Formula, System, Theory, Remark, ¹⁷O NMR quadrupolar coupling parameter C_Q [MHz]
underdense amorphous InGaZnO4 of density 4.75 g/cm³, "O atom (bonded to 2 In and 1 Ga at 1.84 to 2.14 Å), pristine, quenched model 2", HSE06 on r2SCAN geometries, such values missed their lab check; a learned potential made the glass, 4.41